- Al₃Sc, open [112̄] step on the (111) surface, L12 structure, unreconstructed, one layer high: PBEsol (remark: the same calculation in r2SCAN+rVV10 missed its lab check) ratio of step energies (this one's per length to that of the A step (close-packed, with a square microfacet)) 1.46
- Mo [Im-3m], step along [001] on the (110) surface, unreconstructed, one layer high: PBEsol (remark: the same calculation in r2SCAN+rVV10 missed its lab check) ratio of this step's formation energy per unit length to that of the step along [11̄1] 1.29, step formation energy β per unit length extrapolated to infinite terrace width from 4.4–13.3 Å wide terraces 219.3 meV/Å